Simulation summary

At the HSE06+D3 level, an atomically thin sheet of Cl3 V1 [P-31m] (2-layer slab) shows a net magnetic moment μ of 0.50 μ_B/atom.